Simulation summary

According to r2SCAN+rVV10, the reaction [C5H4N]* + Hf(OtBu)4 → OtBu* + [C5H4N]Hf(OtBu)3* (Hf(OtBu)4 = tetrakis(tert-butoxo)hafnium) at a full inhibitor layer of pyridine (bound by pyridine → C5H4N* + ½ H2; 4.7 per nm²), less one molecule per cell, on clean Cu(111) surface (1.48 nm² cell) (remark: not checked against measurements; a surface atom is drawn up, over an unknown barrier; from a constrained structure, not a true saddle) has a transition-state energy referenced to the reactants at infinite separation of 2.35 eV and a reaction barrier from the adsorbed state of 3.32 eV. At the rev-vdW-DF2 level, the (2 1 1) face of TiAl₃ in I4/mmm (outer planes as cut: Ti/Al/Al/Al at depths of 0.0/0.4/0.8/1.3 Å, axes: 3.8 × 3.8 × 8.6 Å) (remark: not checked against measurements) shows a workfunction of 3.81 eV. At the r²SCAN level, Ce-alloyed polar Pca2₁ Hf₀.₅Zr₀.₅O₂ with Ce on 3.12% of cation sites (stress-free, one quasi-random Zr16Hf15CeO64 cell, uniform polarization reversal through the tetragonal structure) (remark: the same calculation in r2SCAN+rVV10 missed its lab check; real films switch at far lower fields) shows a forward-switching intrinsic E_c, from the steepest gradient of the energy–polarization path of 12.9 MV/cm and an intrinsic coercive field for backward switching, from the steepest slope of the energy path of 13.1 MV/cm. According to ωB97X-D3(BJ), gaseous Co(allyl)(CO)2⁻ (doublet, anion of: (allyl)dicarbonylcobalt) has a lowest CO ligand spin population (Hirshfeld) of -0.04 and a highest Hirshfeld spin density on any one CO ligand of 0.03. At the rev-vdW-DF2 level, surface decomposition of SiCl₂F* to SiClF* + Cl* on the Si termination of NbSi₂(101̄2) shows a length of the breaking Si-Cl bond in the transition state of 2.44 Å, a magnitude of the imaginary vibrational wavenumber at the saddle point, slab kept rigid of 59 cm⁻¹, a q_ads(TS), net Bader charge of -0.64 e and a ZPE(TS) − ZPE(reactant state) of -0.01 eV. According to r2SCAN on HSE06 geometries, the vacancy-F pair (V_{Si}–F_{C}) in 4H-SiC in P6₃mc (4H polytype, charge -2, spin 1/2, on the hexagonal site of Si and the quasi-cubic site of C, about C1 symmetry, nucleus: C with 4 Si at 1.88 to 1.92 Å, 2.91 Å from the atom with the most spin) (remark: in a test radical the isotropic part was over 25% off the all-electron value) has an isotropic HFCC for ¹³C of 21.2 MHz and an anisotropic ¹³C HFC A_aniso (A∥ = A_iso + 2A_aniso) of 3.87 MHz. At the ωB97M-V//PBE0-D3(BJ) level, the gas-phase reaction TiCp(OMe)3 + H2 → TiH(OMe)3 + CpH (remark: not checked against measurements) shows a ΔH‡ (298 K), one step, relative to separated reactants of 202.6 kJ/mol, a one-step Gibbs activation energy at 298 K and 1 bar with respect to the free reactants of 234 kJ/mol, a one-step Gibbs activation energy at 500 K and 1 bar with respect to the free reactants of 257 kJ/mol and a one-step Gibbs activation energy at 700 K and 1 bar with respect to the free reactants of 282 kJ/mol. At the LC-ωPBE-D3(BJ)/SMD//B3LYP-D4 level, the aqueous cleavage of the Ge-O bond of GeH3-OH by H2O2 (keeping its O-O bond) (3 further explicit waters, etchant at 1 mol/L, associative path) (remark: this method missed its lab check; the change with temperature is unreliable) shows a lg(k/s⁻¹) per bond from Eyring theory at 80 °C and c(etchant) = 1 mol/L of -1.9. At the rev-vdW-DF2//r2SCAN+rVV10 level, the reaction F* + H* → HF(g) (recombinative desorption) at two bonded surface atoms (Ge-F and Ge-H) on otherwise H-covered Si(110) (1.25 nm² cell) (remark: not checked against measurements) shows a reaction energy ΔE_r to the isolated products of 1.56 eV, a reaction energy ΔE before by-product desorption, products adsorbed of 1.38 eV and a desorption energy of the volatile product of 0.18 eV. At the r²SCAN level, (111) cleavage through a layer of interstitial F in Al in Fm3̄m (3.63 F per nm² or 1 per 4 primitive cells of the plane, neutral cell, cut between atomic planes 2.30 Å apart) shows an unrelaxed separation energy at an opening displacement of 2.2 Å of 0.824 J/m² and an ideal work of separation (rigid, fully separated) of 0.972 J/m². According to ωB97M-V/SMD//B3LYP-D4, SiH₂(GeH₃)-H dissolved in H2O (before any attack on the bond shown by the dash) has a Si–H(leaving group) Wiberg bond index of 0.96, an IAO charge on the central Si atom of 0.43 e, an IAO charge q(H) of the leaving atom of -0.13 e, a highest occupied molecular orbital (HOMO) energy of -10.049 eV and a lowest unoccupied molecular orbital (LUMO) energy (state may be diffuse) of 1.314 eV. At the ωB97M-V//ωB97X-D3(BJ) level, the gas-phase fragmentation pathway [InS]⁺ → [S]⁺ + In (remark: not checked against measurements) shows a fragmentation energy at 0 K of 5.09 eV.